B2 Sc4 Se1 Sn1 in No. 187
functional: DFT (r2SCAN)
density of states within about 0.2 eV of the Fermi level: 0.621 states/eV per atom

Mo1 S1 Se3 Ta1 in No. 156
functional: rVV10
lowest optical phonon at the zone centre (negative if imaginary): 20.59 cm⁻¹

Ag4O3 in I41/amd
functional: DFT (r2SCAN)
density: 7.045 g/cm³
mean distance to the nearest neighbour: 2.085 Å
lattice constant a: 6.469 Å
lattice constant c: 10.80 Å
mean distance from the Ag site to its first shell of neighbours: 2.107 Å

N6 Zn1 in No. 14
functional: CHGNet 0.3.0+D3(BJ) (machine-learned potential)
volume: 12.8 Å³/atom